| Compound | Symmetry | Case | Functional | Remark | Result | experiment |
|---|---|---|---|---|---|---|
| HfPI | P3m1 | - | LDA | - | bulk modulus B 35 GPa | - |
| SnTi3S8 | P-4m2 | - | rev-vdW-DF2 | - | mean atomic volume 19.5 Å³ per atom | - |
| α-tin | Fd-3m | - | GGA-PBEsol | - | bulk modulus B 42 GPa | bulk modulus 42.5 GPa (semiconducting form) |
| In7BAs8 | Pmm2 | - | GGA-PBEsol | - | mean atomic volume 26.1 Å³ per atom | - |
| GeSi2 | Imm2 | at 2 GPa | PET-OMAD-S (machine-learned potential) | without LO-TO splitting | maximum zone-center phonon frequency (no LO-TO splitting) 490 1/cm | - |
| Sn2InAg | P-3m1 | - | WC | - | mean atomic volume 25.8 Å³ per atom | - |
| BaB2ZrO6 | R-3 | +2% biaxial strain in the (0001) plane, other dimensions held | PET-MAD-S 1.6 (machine-learned potential) | - | energy relative to the unstrained structure 9.743 meV atom⁻¹; mean biaxial stress (tension positive) 5.676 GPa | - |
| Cu3PAs | Pmm2 | - | PBE+D3(BJ) | - | mean atomic volume 15.8 Å³ per atom | - |
| GaIn2P3 | Imm2 | [010]–[100] shear strain: +3.38% | GGA-PBE | - | calculated bandgap energy 0.90 eV | - |
| Ga2Fe3Nb3C2 | P-4m2 | - | RPBE | doubtful: it includes the strain energy of another functional's geometry | formation enthalpy -0.12 eV per atom | - |
| wurtzite lithium fluoride | - | under biaxial strain of -2% in the (11-20) plane | WC | - | energy relative to the unstrained structure 1.628 meV atom⁻¹; mean biaxial stress (tension positive) -1.012 GPa | - |
| rhombohedral barium titanate | - | under biaxial strain of -1.5% in the (0001) plane | rigid-ion Morse (force field) | doubtful | energy relative to the unstrained structure 7.125 meV atom⁻¹; mean biaxial stress (tension positive) -6.093 GPa | - |